TmCuS$_{2}$ (space group P3m1) was studied in r²SCAN, where its formation energy equals -1.6 eV/atom.

Hg$_{7}$In$_{2}$Te$_{10}$ (space group P$\bar{4}$m2) was studied in GGA-PBE, where its formation energy equals -0.2 eV/atom.

Within r²SCAN, Na5Sc3O6F2 (space group R-3m) is found to have a formation energy of -3.1 eV/atom.

Within r²SCAN, EuCu (space group Pm$\bar{3}$m) is found to have a formation energy of 0.0 eV/atom.

Within GGA-PBEsol, Cs2ZnO2 (space group Ibam) is found to have a formation energy of -1.3 eV/atom.

SmIrSi (space group Pnma) was studied in r²SCAN, where its formation energy equals -1.1 eV/atom.

ReGa$_{4}$ (space group Im$\bar{3}$m) (non-spin-polarized) was studied in r²SCAN, where its formation energy equals -0.1 eV/atom.

When LiAlSiO4 (eucryptite) is measured, the formation enthalpy is -507.1 kcal/mol, or -3.141 eV/atom (298 K). Within r²SCAN, LiAlSiO$_{4}$ (space group Imma) is found to have a formation energy of -2.9 eV/atom.

In experiments on Li2WO4 (trigonal, R-3), the formation enthalpy is -1604 kJ/mol, or -2.375 eV/atom. Li$_{2}$WO$_{4}$ (lithium tungstate) (space group I$\bar{4}$2d) was studied in r²SCAN, where its formation energy equals -2.4 eV/atom.

As measured, GeF2 (P212121) has a formation enthalpy of -157.3 kcal/mol (single crystal, 298 K, fluorine bomb calorimetry). Within r²SCAN+rVV10, GeF$_{2}$ (germanium difluoride) (space group P2$_{1}$2$_{1}$2$_{1}$) is found to have a formation energy of -2.2 eV/atom.

Within r²SCAN+rVV10, half-Heusler TaIrGe is found to have a formation energy of -0.7 eV/atom.

Within r²SCAN, FeAl$_{2}$Te$_{4}$ (space group I$\bar{4}$) is found to have a formation energy of -0.4 eV/atom.

Ba$_{3}$Mg$_{4}$Si$_{4}$ (space group I4/mmm) was studied in GGA-PBE, where its formation energy equals -0.4 eV/atom.

UTaO$_{5}$F (space group P2$_{1}$/c) was studied in r²SCAN+rVV10, where its formation energy equals -3.2 eV/atom.

defect chalcopyrite cadmium indium selenide (space group I$\bar{4}$) was studied in r²SCAN+rVV10, where its formation energy equals -0.7 eV/atom.

CsYZn$_{2}$Se$_{4}$ (space group C2/m) was studied in r²SCAN+rVV10, where its formation energy equals -1.4 eV/atom.